DFT results

crystal  theory  remark  result
amorphous Al0.7Ta0.3O1.8 on 4H-SiC  dielectric-dependent PBE0  a learned potential made the glass  computed gate dielectric bandgap 6.644 eV
SiO2 on Si(001), model with a dimer  r²SCAN+rVV10  not checked against measurements  film k-value (static, out-of-plane) 3.75
crystalline HfN/Al2O3, interfacial oxygen 7 nm⁻²  r2SCAN  a learned potential made the glass; this method failed its lab check  eWF 4.518 eV
Cr(110) on RuB2(210) (ruthenium diboride structure)  r²SCAN+rVV10  this method failed its lab check  W_sep 3.73 J/m2; W_adh (upper limit 2 × metal surface energy) 3.73 J/m2; Young contact angle θ_Y 79 °